TASK predicts that a slab model of the (100) surface of ScZrIn (~8 Å thick, outermost In replaced by Ga) has a density of states within about 0.2 eV of the Fermi level of 0.900 states/eV per atom.

PBEsol+SOC gives MnGaSn (I4/mmm) a density of states within about 0.2 eV of the Fermi level of 0.516 states/eV per atom, a largest spin moment on one atom of 2.307 μB and a largest orbital moment on one atom, in size of 0.031 μB.

GGA-PBEsol gives the (11-20) facet of rhombohedral Sc2BiSe (R3m) (3.9-Å-thick slab) a density of states within about 0.2 eV of the Fermi level of 0.804 states/eV per atom.

LDA gives the (110) facet of tetragonal Hf3ZrRh2 (P4/mmm) (9.2-Å-thick slab) a density of states within about 0.2 eV of the Fermi level of 0.818 states/eV per atom.

GGA-PBEsol gives HfW3C4 (C2/m) a density of states within about 0.2 eV of the Fermi level of 0.340 states/eV per atom, a shear modulus (Hill average) of 193.2 GPa, a Young's modulus (Hill average) of 487.3 GPa, a Poisson's ratio (Hill average) of 0.262, a longitudinal speed of sound in a polycrystal of 6.290 km/s and a transverse speed of sound in a polycrystal of 3.574 km/s.

r²SCAN gives the (001) surface of NiSi (Pmmn) (9.4 Å film) a density of states within about 0.2 eV of the Fermi level of 0.397 states/eV per atom.

MS-B86bl predicts that the (11-20) facet of trigonal Pt3NiAl5 (P3m1) (8.3-Å-thick slab) has a density of states within about 0.2 eV of the Fermi level of 0.555 states/eV per atom.

GGA-PBEsol gives the (100) facet of tetragonal HfAgGe2 (P4/nmm) (7.7-Å-thick slab) a density of states within about 0.2 eV of the Fermi level of 0.603 states/eV per atom.

r²SCAN gives the (100) facet of tetragonal Zr4RhGe (I422) (13.1-Å-thick slab) a density of states within about 0.2 eV of the Fermi level of 0.985 states/eV per atom.

HSE predicts that the (100) facet of orthorhombic NiSnSb (Pmn21) (10.3-Å-thick slab) has a density of states within about 0.2 eV of the Fermi level of 0.419 states/eV per atom.

r²SCAN+SOC predicts that the (100) surface of NbW (P4/nmm) (11.3 Å film) has a density of states within about 0.2 eV of the Fermi level of 0.784 states/eV per atom.

BEEF-vdW predicts that a (10-10) film of Mg6MnGa2 (about 14 Å thick (on the ordered crystal's own axes), with Sn for the outermost Ga) has a density of states within about 0.2 eV of the Fermi level of 0.596 states/eV per atom, a spin polarisation near the Fermi level of -30.46 % and a largest spin moment on one atom of 3.177 μB.

r²SCAN+rVV10 gives the (110) facet of tetragonal Ti3NbRu4 (P4/mmm) (8.7-Å-thick slab) a density of states within about 0.2 eV of the Fermi level of 0.636 states/eV per atom.

HSE predicts that the (100) surface of LaPd4Sn2 (P42/mnm) (4.0 Å film) has a density of states within about 0.2 eV of the Fermi level of 0.591 states/eV per atom.

r²SCAN+SOC predicts that the (100) surface of BaIr2GaSn (P4/nmm) (4.4 Å film) (remark: doubtful) has a density of states within about 0.2 eV of the Fermi level of 0.453 states/eV per atom.

LDA gives BaSr2In3 (P4/mmm) a density of states within about 0.2 eV of the Fermi level of 0.688 states/eV per atom.

rMS-RPBEl gives the (110) facet of tetragonal MgZr2Ir3 (P4/mmm) (9.3-Å-thick slab) a density of states within about 0.2 eV of the Fermi level of 0.351 states/eV per atom.

AM05 predicts that the (11-20) facet of rhombohedral Ru (R-3m) (5.4-Å-thick slab) has a density of states within about 0.2 eV of the Fermi level of 1.221 states/eV per atom.

HSE gives the (11-20) facet of trigonal CoCuSnBi (P3m1) (6.1-Å-thick slab) a density of states within about 0.2 eV of the Fermi level of 0.526 states/eV per atom.

BLYP predicts that the (100) facet of tetragonal LaIrGa3 (I4mm) (6.4-Å-thick slab) (remark: doubtful) has a density of states within about 0.2 eV of the Fermi level of 0.724 states/eV per atom.

HSE gives the (001) surface of Y3Fe4Ga4 (I-43m) (3.6 Å film) a density of states within about 0.2 eV of the Fermi level of 0.420 states/eV per atom, a spin polarisation near the Fermi level of 62.54 % and a largest spin moment on one atom of 2.922 μB.

r²SCAN+D4 predicts that tetragonal SrIn8 (I4/mmm) has a density of states within about 0.2 eV of the Fermi level of 0.420 states/eV per atom.

GGA-PBEsol predicts that a (100) film of IrZn8 (about 8 Å thick ({110} on the underlying cubic axes)) has a density of states within about 0.2 eV of the Fermi level of 0.320 states/eV per atom.

PBEsol+D3 gives the (100) facet of orthorhombic AuGa (Pnma) (12.1-Å-thick slab) (remark: doubtful) a density of states within about 0.2 eV of the Fermi level of 0.325 states/eV per atom.